Computed values

Cu2SnO4 [I41/amd] | HSE06 | net moment: 0.00 μB per atom
Sr7LaSc2V6O24 [C2/m] | r²SCAN (remark: the magnetic order is undecided) | net moment: 0.12 μB per atom
Fe4ZnSi3 [Im-3m] | GGA-PBEsol | net moment: 0.10 μB per atom
SrGe2VO6 [Pbcn] | r2SCAN+U | net moment: 0.00 μB per atom
Bi2Cu2O5 [C2/c] | r2SCAN+rVV10 | net moment: 0.00 μB per atom
In2SnO5 [Cc] | r2SCAN+rVV10 | net moment: 0.00 μB per atom
K3TlAt4 [P63/mmc] | r2SCAN+rVV10 | net moment: 0.00 μB per atom
Mn2CrSbS6 [Imma] | r2SCAN+rVV10 (remark: the magnetic order is undecided) | net moment: 0.68 μB per atom
MnPdGe2 [P21/m] | r²SCAN | net moment: 0.76 μB per atom
Ag12Au4Te7Se [P1] | r²SCAN | net moment: 0.00 μB per atom
CoSbF6 [P4/mmm] | r2SCAN+U+rVV10 | net moment: 0.00 μB per atom
AlGe2N3 [P-6m2] | r²SCAN | net moment: 0.00 μB per atom
MnO [P42/mnm] | HSE06 | net moment: 0.00 μB per atom
C26H26O2N10S14 [P-1] | r2SCAN+D4 | net moment: 0.00 μB per atom
Rh40Be19Si21 [I4/m] | r²SCAN | net moment: 0.00 μB per atom
MgFe2ScN3 [Cm] | r²SCAN | net moment: 0.00 μB per atom
SrCa5Mn2As2F10 [R-3m] | r2SCAN+U | net moment: 0.00 μB per atom
BaSrAlNbO6 [F-43m] | r²SCAN | net moment: 0.00 μB per atom
Li7O3 [Pmmn] | r²SCAN | net moment: 0.00 μB per atom
ZrCo2Ag [P3] | r²SCAN (remark: the magnetic order is undecided) | net moment: 0.42 μB per atom
La5PbSi2O [P4/ncc] | r²SCAN | net moment: 0.00 μB per atom
Mg4SnB2 [R-3m] | r²SCAN | net moment: 0.00 μB per atom
In2C [I4/mmm] | r²SCAN | net moment: 0.00 μB per atom
Fe3CoSi4 [R3] | r²SCAN | net moment: 0.40 μB per atom
Zn3O2Se [P21/c] | r2SCAN+rVV10 | net moment: 0.00 μB per atom
YPtTiTe5 [P1] | r2SCAN+rVV10 (remark: the magnetic order is undecided) | net moment: 0.03 μB per atom
AlGe3N5 [Pna21] | r²SCAN | net moment: 0.00 μB per atom
CrAgAl2 [P4/mmm] | r²SCAN | net moment: 0.00 μB per atom
Cd13Br24 [P-3] | r2SCAN+rVV10 | net moment: 0.00 μB per atom
Cu2GeO5 [P21/m] | r²SCAN | net moment: 0.00 μB per atom
W4Tc [P42/mmc] | r²SCAN | net moment: 0.00 μB per atom
Fe2(O2)(P2O7) [C2/c] | r2SCAN+U | net moment: 0.00 μB per atom